First-principles data

We ran r²SCAN+rVV10 shifted to the HSE06 gap on C12H15NO5 in P2_1 and found that its long-wavelength refractive index is 1.72, its high-frequency dielectric constant ε_∞ is 2.96, its refractive index n (λ = 589 nm) is 1.77, its long-wavelength refractive-index anisotropy is 0.314, its birefringence at a wavelength of 589 nm is 0.391 and its Abbe number is 19.
When Li3CeSe3 in R-3 is calculated with r2SCAN, the formation energy relative to the convex hull is 7 meV per atom, the cohesive energy (E_coh) is 4.03 eV atom⁻¹ and the mass per unit volume is 3.98 g/cc.